B2 ScZn (110) by DFT-PBE => WF 3.86 eV
CaBeO2 [P3121], compare: mixture by DFT (LDA) => LDA-calculated energy gap 5.29 eV
Pd2BiTe [P-6m2] by DFT-r2SCAN => net magnetic moment μ 0.00 μ_B/atom
Li2ZnO2 [P42/nmc] by DFT-r2SCAN => cell volume per atom 9.6 Å^3/atom
Rh3In2Ge5 [I4/mmm] by DFT-r2SCAN => heat of formation -0.37 eV atom⁻¹
reidite-type HfSiO4 by DFT-r2SCAN => heat of formation -3.38 eV atom⁻¹ [measured: HfSiO4 (hafnon (zircon structure), I41/amd): formation enthalpy -2050.6 kJ/mol, or -3.5422 eV/atom (298 K, drop solution calorimetry)]
Be–O defect in a layer of Ga22In14N36 of thickness 6 nm by VASP (PBE+U) => transition level referenced to the VBM 0.2375 eV
YCuTe2 [P3m1] by DFT-HSE06 => computed minimum direct energy gap 2.12 eV